Simulation summary

DFT-PBEsol predicts that CdMg$_4$Se$_3$Te$_2$ (space group Cm, no. 8) has a volume of 29.0 Å³ per atom.
DFT-r2SCAN gives Y$_7$In$_2$Se$_3$ (space group C2/m, no. 12) (+1.5% biaxial strain parallel to (001)) an energy relative to the unstrained cell of 3.284 meV/atom and a mean in-plane stress, positive in tension of 1.279 GPa.